DFT results

Formula, Space group, System, Theory, Remark, Result
Ba3Sn2O7, "I4/mmm, tetragonal", "point defect Va_Ba, 4e site (0, 0, 0.19)", HSE, further charges may be stable, transition level above valence band (+2/-1) 0.56 eV; transition level below conduction band (+2/-1) 2.98 eV; transition level above valence band (-1/-2) 0.83 eV; transition level below conduction band (-1/-2) 2.71 eV
Ca2TiSnSi2O10, "P-1, triclinic", "point defect N_O, 2i position, fractional coordinates 0.1, 0.68, 0.87", HSE, -, transition level above valence band (0/-1) 2.08 eV; transition level below conduction band (0/-1) 2.96 eV
SrY2O4, "Cmcm, orthorhombic", "point defect Va_O, 4c site (0, 0.45, 0.25)", HSE, further charges may be stable, transition level above valence band (+2/+1) 2.94 eV; transition level below conduction band (+2/+1) 1.76 eV; transition level above valence band (+1/0) 4.44 eV; transition level below conduction band (+1/0) 0.26 eV
Mg5ZnO6, C2/m, Dy on Zn's site, r2SCAN with HSE06 band edges, 4f levels left out, transition level above valence band (+1/0) 5.46 eV; transition level below conduction band (+1/0) 0.04 eV